HSE06 run on ordered In0.8Ga0.2P0.8As0.2 (#44) finished: calculated band gap = 1.23 eV
HSE06 run on BaNiAs2 (#63) (remark: without LO-TO splitting) finished: highest zone-center phonon = 226 cm-1
r2SCAN run on Ba2Ta2O7 (#74) finished: lowest optical phonon at the zone centre (negative if imaginary) = -34.96 cm⁻¹
r2SCAN run on CsRhSe2 (#164) finished: formation energy = -0.81 eV/atom
rVV10 run on MgSbO2F (P21/m), -1% uniaxial strain along [001] finished: volume = 13.9 Å³/atom
PBEsol run on stannite Cu2ZnSiTe4, under uniaxial strain of -1.5% in the [110] direction (remark: without LO-TO splitting) finished: highest zone-center phonon = 348 cm-1
HSE06+BSE run on ordered Mg0.4Zn0.6O (#119), -2% (001) biaxial strain finished: binding energy of the lowest direct exciton = 0.485 eV, energy of the lowest bright exciton = 2.616 eV, refractive index at 589 nm with excitons = 2.055
r2SCAN run on MgPd2Ga (#194) finished: density = 7.705 g/cm³, mean distance to the nearest neighbour = 2.615 Å, lattice constant a = 4.267 Å, lattice constant c = 8.389 Å, mean distance from the Mg site to its 8 nearest neighbours = 2.825 Å
r2SCAN run on TiNb2Ta2N5 (#156) finished: density of states within about 0.2 eV of the Fermi level = 0.273 states/eV per atom
SevenNet-0 (machine-learned potential) run on Pt4NbV3 (#139) finished: formation energy = -0.55 eV/atom
optB86b-vdW run on Pt2RhAl (P4/mmm) finished: volume = 14.5 Å³/atom
G0W0+BSE run on GaPOS3 (#1), under uniaxial strain of -2.4% in the [001] direction finished: binding energy of the lowest direct exciton = 0.587 eV, energy of the lowest bright exciton = 4.760 eV, refractive index at 589 nm with excitons = 2.239
r2SCAN run on Rh2ZnIn (P4/mmm), +1% biaxial strain in the (110) plane (remark: without LO-TO splitting) finished: highest zone-center phonon = 206 cm-1
HISS+SOC run on LaThN2I (#11), under an applied pressure of 2 GPa finished: lowest optical phonon at the zone centre (negative if imaginary) = 41.21 cm⁻¹
CHGNet 0.3.0 (machine-learned potential) run on Ti4Ni4In2BiSb (#82), (001) in-plane biaxial strain of -1.5%, no out-of-plane cell relaxation (remark: without LO-TO splitting) finished: highest zone-center phonon = 239 cm-1
vdW-DF3-opt2 run on TaPd3 (#194) finished: density of states within about 0.2 eV of the Fermi level = 0.486 states/eV per atom
r2SCAN+rVV10 run on HfPtTi2S8 (P3m1) finished: volume = 20.1 Å³/atom
r2SCAN run on Cu5NiCo2 (#139) finished: volume = 11.4 Å³/atom
HSE06 run on Ti2Cd (P63/mmc) finished: density of states within about 0.2 eV of the Fermi level = 0.352 states/eV per atom, spin polarisation near the Fermi level = 28.76 %, largest spin moment on one atom = 1.374 μB
r2SCAN run on CoPt2Pd (#2) finished: density of states within about 0.4 eV of the Fermi level = 0.740 states/eV per atom, spin polarisation near the Fermi level = -30.82 %, largest spin moment on one atom = 2.261 μB
PBEsol run on AgAlO2 (P63/mmc) finished: bulk modulus = 171 GPa
HISS run on Cu3V2O8 (P-1) finished: magnetic moment = 0.23 μB/atom
r2SCAN run on Ni3PdC (#221) finished: density of states within about 0.2 eV of the Fermi level = 1.164 states/eV per atom
SG4 run on ordered RbIBr1.5Cl0.5 (#160) finished: electron effective mass = 0.90 m_e